RbNa2P (space group Pmmn), on the lattice of CsNa2P by r2SCAN → minimum optical phonon frequency ω_min at the Γ point (imaginary modes negative) 47.32 cm-1
NaLiH4O2BrI (space group Pm), at 2 GPa by PBEsol → minimum optical phonon frequency ω_min at the Γ point (imaginary modes negative) 65.09 cm-1, ε∞ (isotropic average) 3.133, mean long-wavelength refractive index 1.770
AgZn2InO4 (space group I-42m), -2% uniaxial strain along [110] by PET-MAD-S 1.6 (machine-learned potential) → minimum optical phonon frequency ω_min at the Γ point (imaginary modes negative) 50.07 cm-1
AgSnSb (space group F-43m), +2.25% uniaxial strain along [001], other dimensions held by LDA → minimum optical phonon frequency ω_min at the Γ point (imaginary modes negative) 60.08 cm-1
Sr2SnPbSi (space group Pm) by r2SCAN → minimum optical phonon frequency ω_min at the Γ point (imaginary modes negative) 52.64 cm-1
Ti2GaC (space group R-3m) by PET-MAD-S 1.6 (machine-learned potential) → minimum optical phonon frequency ω_min at the Γ point (imaginary modes negative) 136.4 cm-1
PdAgN2 (space group P63/mmc) by PBEsol → minimum optical phonon frequency ω_min at the Γ point (imaginary modes negative) 39.53 cm-1
InNbCu4 (space group F-43m) by r2SCAN → minimum optical phonon frequency ω_min at the Γ point (imaginary modes negative) 96.38 cm-1
GaAl4N2As3 (space group R3m), +1.5% biaxial strain in the (0001) plane by r2SCAN → minimum optical phonon frequency ω_min at the Γ point (imaginary modes negative) 52.23 cm-1
tetragonal scheelite BiVO4, -1.5% biaxial strain in the (110) plane by PBEsol → minimum optical phonon frequency ω_min at the Γ point (imaginary modes negative) 73.46 cm-1, ε∞ (isotropic average) 7.324, mean long-wavelength refractive index 2.706; vs measured: unstrained BiVO4 (phase not stated): refractive index = 2.45 (at 670 nm, mean index)
ordered Cs1.5Na0.5Mo0.5W0.5O4 (space group P3m1), +1% biaxial strain in the (0001) plane, other dimensions held by PBEsol → minimum optical phonon frequency ω_min at the Γ point (imaginary modes negative) 22.65 cm-1, ε∞ (isotropic average) 2.861, mean long-wavelength refractive index 1.692, birefringence (ne − no) 0.040
MgLaPd2Ga (space group I-4m2) by HSE06 → minimum optical phonon frequency ω_min at the Γ point (imaginary modes negative) 77.08 cm-1
ordered Mg0.75Hg0.25S0.75Te0.25 (space group Pmm2) by PBEsol → minimum optical phonon frequency ω_min at the Γ point (imaginary modes negative) 23.45 cm-1
Hf2BiN (space group P63/mmc) by r2SCAN → minimum optical phonon frequency ω_min at the Γ point (imaginary modes negative) 57.56 cm-1
TiIr5 (space group Cmmm) by HSE03 → minimum optical phonon frequency ω_min at the Γ point (imaginary modes negative) 106.3 cm-1
Sc2HfRu2 (space group P-3m1) by HSE06 → minimum optical phonon frequency ω_min at the Γ point (imaginary modes negative) 115.8 cm-1